Calculated properties

| crystal | symmetry | system | method | computed largest energy gap near the Fermi level [eV] | computed HOMO-LUMO gap [eV] |
|---|---|---|---|---|---|
| Sc4InAlN6 | P3m1 | Sn substituting for In, 1 in 4 | r²SCAN | 1.010 | 0.000 |